Calculated properties

Sr₇EuIr₂O₁₂ [R32] by r2SCAN -> nearest neighbours (Ir–O) 2.06 Å, nearest neighbours (Eu–O) 2.36 Å, nearest neighbours (Sr–O) 2.44 Å